(-111) face of monoclinic-phase HfO<sub>2</sub> hydroxylated to 2.3 terminal and 2.3 bridging OH nm⁻² with 2.3 coadsorbed H<sub>2</sub>O nm⁻², surface Hf atom (bonded to 6 O, and to O of the adsorbate; 1.9 Å below the adsorbate-free surface's top heavy atom) beside reacted HCOOH (split into CHO2 (on Hf) and H (on O)), adsorption density 0.76 nm⁻² by r2SCAN ΔSCF on r2SCAN+rVV10 geometries (remark: its lab check passed, but had no case like this; its calibration, in a metal, may not carry over; other products may be lower; less sure for a transition metal in a compound) → core-level Hf 4f7/2 binding energy (from the vacuum level of the adsorbate-free surface, calibrated to one measured line) 21.09 eV